At the rev-vdW-DF2 level, As₂CaPbZn [R3m, no. 160] shows a theoretical E_gap of 0.5 eV.